DFT results

Formula; Symmetry; Method; States at Fermi level with spin-orbit coupling [per eV per atom]
TaMo5; Cmmm, No. 65; r2SCAN meta-GGA; 0.47